[PET-OMat-S (machine-learned potential)] hexagonal Co6FeGe (P-6m2, hexagonal): polycrystalline shear modulus in the Voigt-Reuss-Hill approximation = 85.65 GPa, Hill-averaged Young's modulus = 207.6 GPa, C11 = 254.0 GPa, C12 = 83.93 GPa, C13 = 34.10 GPa, C33 = 270.4 GPa